DFT results

Calculations on HfSSe (C2/m) with rev-vdW-DF2 yield an effective mass of electrons of 0.49 m_0.
With DFT-PBEsol, we obtain for nickel tungsten oxide (P2/c) (under 4 GPa pressure) (remark: doubtful: the gap is so narrow that the bands may be inverted) an effective mass of electrons of 0.83 m_0.
Calculations on MoFe3B4 (molybdenum iron boride) (P-1) with DFT-r2SCAN yield an E_f of -0.3 eV/atom.
Calculations on UNi2P2 (I4/mmm) (+1.5% uniaxial strain along [110]) with DFT-r2SCAN yield a density of states within about 0.2 eV of the Fermi energy of 0.668 states/eV per atom, a spin polarization near E_F of 39.76 % and a largest on-site spin moment of 2.173 Bohr magnetons.
Calculations on Ta3Pt2 intermetallic (I4/mmm) with MACE-MPA-0 (machine-learned potential) (remark: without LO-TO splitting) yield a highest Γ-point phonon frequency of 125 cm^-1.
Calculations on NaLiVF6 (sodium lithium vanadium fluoride) (P312) with DFT-r2SCAN yield a volume per atom of 11 Å3/atom.
With DFT-PBEsol, we obtain for Fe3Pt4Ga intermetallic (Pmmm) a net magnetization of 1.2 Bohr magnetons per atom.
With DFT-r2SCAN, we obtain for AsSc4Se3Te (P1) (ordered, space group Cm) a volume per atom of 24 Å3/atom.
Calculations on zinc blende tin monotelluride with DFT (LDA) (remark: doubtful: it includes the strain energy of another functional's geometry) yield a relative energy E_rel vs. the NiAs-type polymorph of 327.8 meV/atom.
With HSEsol, we obtain for CoAu2Sn2 intermetallic (P3m1) a density of states within about 0.2 eV of the Fermi energy of 0.333 states/eV per atom.
With mBEEF, we obtain for SrCaIr3Rh intermetallic (R-3m) (R-3m-type order, 75% pairs of dissimilar atoms) (remark: doubtful: it includes the strain energy of another functional's geometry) an energy relative to the R3m ordering of -0.900 meV/atom.
With DFT-HSE06, we obtain for Nb6Mg3Ag intermetallic (Amm2) an E_f of 0.1 eV/atom.
With DFT-HSE06, we obtain for C6Si5Sn (P-4m2) a calculated minimum direct energy gap of 2.013 eV.
With DFT-HSE06, we obtain for GdY3Lu4O12 (gadolinium yttrium lutetium oxide) (Pm) a calculated band gap of 6.1 eV.
Calculations on VCrFe intermetallic (P4/nmm) with WC yield a net magnetization of 0.5 Bohr magnetons per atom.
With PET-OMat-S (machine-learned potential), we obtain for ordered Nb2MoSi1.5Ge0.5 (Immm) an E_f of -0.5 eV/atom.